crystal  symmetry  system  functional  remark  result  expt.
Au6Si  P4/mmm  neutral vacancy on the Si sublattice (V_Si), 28 atoms/cell  PBEsol  -  density of states within about 0.4 eV of the Fermi level 0.308 states/eV per atom  -
Cu3Ni6SbSn2  P-3m1  (10-10) face, 7.2 Å thick film  PET-OMat-S (machine-learned potential)  -  surface energy 1.2 J/m²  -
Pd5Au2Sb  I4/mmm  (100) surface, 10.2 Å film  r²SCAN  -  density of states within about 0.2 eV of the Fermi level 0.497 states/eV per atom  -
K2MgSnTe4  I-42m  -  GW (G0W0 from r2SCAN)  -  calculated band gap 2.2 eV  -
SrAg9Zn3  P-1  neutral Ag vacancy (12-fold site), 26-atom cell, from the pure elements  MACE-MPA-0 (machine-learned potential)  -  defect formation energy 0.7 eV  -
Ag3Al3Cu2  R3m  substitutional Zn on the Al site (Zn_Al) (next to 9 Al and 3 Cu), substitution level 1/12  r²SCAN  -  density of states within about 0.4 eV of the Fermi level 0.265 states/eV per atom  -
Al3Co2Pt  P2/m  -  LDA  -  calculated band gap 0.0 eV  -
AlAsC2Nb4  P-6m2  (11-20) face, 6.4 Å thick film  PBEsol  -  density of states within about 0.2 eV of the Fermi level 0.667 states/eV per atom  -
KInCl3  R-3  -  PBEsol  -  calculated widest gap near the Fermi level 1.970 eV; calculated gap between filled and empty levels 1.970 eV  -
CN  -  (010) film, about 11 Å thick, with Si for the outermost C  HISS  -  calculated band gap 0.0 eV  -
Co8Ta  I4/mmm  -  PET-OMat-S (machine-learned potential)  -  volume 12 Å³ per atom  -
PtSnTi6  Pm-3  substitutional Au on the Pt site (Au_Pt), substitution level 1/4  PBEsol  -  density of states within about 0.4 eV of the Fermi level 1.147 states/eV per atom  -
HfPt2S3Se3  Cm  ultrathin sheet, layer count 1  HSE06+D3  -  calculated band gap 1.5 eV  -
Ga4In2P3Sb3  P3m1  neutral vacancy on the P sublattice (V_P) (next to 1 Ga and 3 In), 48 atoms/cell  PBEsol  -  calculated gap between filled and empty levels 0.000 eV  -
BaO8SrW2  I-4m2  (100) face, 11.8 Å thick film  vdW-DF3-opt1  -  ionization potential 7.4 eV  -
Ag2GeTe3  Cmc2_1  (110) face, 19.8 Å thick film  r²SCAN  -  calculated smallest direct gap 0.531 eV  -
CdS  Pmmn  (010) face, 19.1 Å thick film  LDA  -  calculated band gap 1.2 eV  bulk CdS (wurtzite, P63mc): band gap = 2.45 eV
In2S2Se  C2/c  substitutional Pb on the In site (Pb_In), substitution level 1/12  PBEsol  -  substitution energy 1.1 eV  -
CuLuO3  Pnma  -  r²SCAN  -  energy of formation -2.2 eV per atom  -
As3Ga3Y10  P-62m  -  HSE06  -  bulk modulus 71 GPa  -
Cu7PdSr8  P-6m2  two solute atoms far from each other  PBEsol  doubtful  interaction energy of the pair (negative for attraction) 0.045 eV  -
Ag2CuSn  P4/mmm  neutral Cu-on-Sn antisite defect (Cu_Sn), 32-atom simulation cell, with respect to the elemental phases  rVV10  doubtful: it includes the strain energy of another functional's geometry  defect formation energy -0.2 eV  -
AlCoMnPt  F-43m  -  r²SCAN  -  lattice constant a 5.961 Å  -
B11 TiAg  P4/nmm  W substituting for Ti, 1 in 16  PBEsol  -  density of states within about 0.4 eV of the Fermi level 0.673 states/eV per atom  -
Pd2Si2Sr  I4/mmm  (100) face, 4.3 Å thick film  AM05  doubtful: it includes the strain energy of another functional's geometry  surface energy 1.2 J/m²  -
AgAl2Au2La  P-3m1  (11-20) face, 11.0 Å thick film  LDA  -  density of states within about 0.2 eV of the Fermi level 0.510 states/eV per atom  -
F4HLi5  R-3m  substitutional Pd on the Li site (Pd_Li) (site 2 of 3), substitution level 1/20  r²SCAN  -  substitution energy 3.0 eV  -
BaO6Ta4  P4/mmm  substitutional Zr on the Ba site (Zr_Ba), substitution level 1/4  MACE-MPA-0 (machine-learned potential)  -  substitution energy 3.0 eV  -
AcCsSSe  R3m  -  PBEsol  -  shear modulus (Hill average) 15.29 GPa; Young's modulus (Hill average) 39.61 GPa; elastic constant C11 60.10 GPa; elastic constant C12 23.49 GPa; elastic constant C13 17.21 GPa  -
MnAs2F12  P-1  sheet, 1 layer  HSE06  -  calculated band gap 5.3 eV  -
AgIrMo5Ti  Pmm2  substitutional Pt on the Ag site (Pt_Ag), substitution level 1/4  PBEsol  -  substitution energy -2.1 eV  -
IrAlO4  I41md  -  HSE06  -  energy of formation -1.7 eV per atom  -